DFT-r2SCAN predicts that an O atom (bonded to 3 In and 1 Zn; 2.53 Å from the defect) at an O vacancy holding one H (charge -1; as H on metal; the missing O was bonded to 3 In and 1 Ga; nearest metals Ga at 1.5 Å, Zn at 1.9 Å, Ga at 2.2 Å, Zn at 3.2 Å and Ga at 3.3 Å) in amorphous InGaZnO4 (a-InGaZnO4) (remark: such values missed their lab check; a learned potential made the glass; metals trap two of the electrons, and in HSE06 such forms are almost never as stable as charge +1) has a quadrupole coupling C_Q of ¹⁷O of 3.06 MHz and a field-gradient asymmetry η of 0.60.